Simulation summary

We ran optB88-vdW//r2SCAN+rVV10 on the reaction MoO2Cl2 → MoOCl* + O* + Cl* (in which further bonds part too) on bare Ru(0001) (1.01 nm² cell) (remark: r2SCAN+rVV10 missed its lab check on barriers; a higher saddle may lie on the way; the saddle may be that of another motion) and found that its transition-state energy relative to the separated reactants is -2.47 eV.

When the reaction RuO4 → RuO4 (which only trades O with the surface, and is left with no bond to it) on a-SiO$_2$ substrate with 4.1 Si-CH$_3$ sites per square nanometre (1.45 nm² surface unit cell) is calculated with optB88-vdW//r2SCAN+rVV10 (remark: r2SCAN+rVV10 missed its lab check on barriers; a lower path may exist; may include the release of crowding strain; one patch of a glass that a learned potential made; the saddle may be that of another motion; the slab may have a lower form), the transition-state energy relative to the separated reactants is 1.85 eV.